Computed values

Task: estimate the r²SCAN result for a neutral vacant tantalum site in anti-CdI2-type Ta2C.
Answer: energy to create a vacancy of the most electropositive constituent 5.46 eV and change in total cell magnetization due to one vacancy 0.00 μB

Q: What does r²SCAN give for a neutral vacant lithium site in Li31MnO8SeCl15 (space group P2)?
A: The energy to create a vacancy of the most electropositive constituent is 2.67 eV and the change in total cell magnetization due to one vacancy is -1 μB.

Task: estimate the r²SCAN result for a neutral vacant titanium site in TiWC2 (space group P63/mmc).
Answer: energy to create a vacancy of the most electropositive constituent 6.35 eV and change in total cell magnetization due to one vacancy 0.00 μB

Q: What does r²SCAN give for a neutral vacant niobium site in NbOsSb (space group F-43m)?
A: The energy to create a vacancy of the most electropositive constituent is 4.16 eV and the change in total cell magnetization due to one vacancy is 1 μB.